With PBEsol, we obtain for a neutral Pt vacancy in HfPtSi2 in Pmn21 (32-atom cell, from the pure elements) an energy of formation of 2.15 eV.
Calculations on a neutral Mo vacancy (next to 3 S and 3 Se) in W2Mo2SSe7 in P3m1 (36-atom cell, from the pure elements) with SevenNet-l3i5+D3(BJ) (machine-learned potential) yield an energy of formation of 4.17 eV.
With MACE-MPA-0 (machine-learned potential), we obtain for a neutral Nb-on-Pb antisite in A15 Nb3Pb in Pm-3n (32-atom cell, Pb-rich) an energy of formation of -0.94 eV.
Calculations on a neutral Se-on-S antisite (Se_{S}) (site 1 of 3) in Sn4S5Se3 in #160 (24-atom cell, from the pure elements) with PBEsol yield an energy of formation of 0.16 eV.
With PBEsol, we obtain for a neutral Ge interstitial in Sn4GeS3Te2 in Cm (30-atom cell, from the pure elements) (remark: doubtful) an energy of formation of 1.50 eV.
Calculations on a neutral Ta-on-W antisite (Ta_{W}) in B2 TaW (32-atom cell, W-rich) with BLYP (remark: doubtful: it includes the strain energy of another functional's geometry) yield an energy of formation of 0.54 eV.
Calculations on a neutral Al interstitial (Al_{i}) in Ru-Cu-Al compound RuCuAl4 in #123 (24-atom cell, from the pure elements) with PBEsol yield an energy of formation of 0.77 eV.
With PBEsol, we obtain for a neutral vacancy on the Sr sublattice (V_{Sr}) in strontium aluminum germanide (SrAlGe) in #187 (24-atom cell, from the pure elements) an energy of formation of 2.48 eV.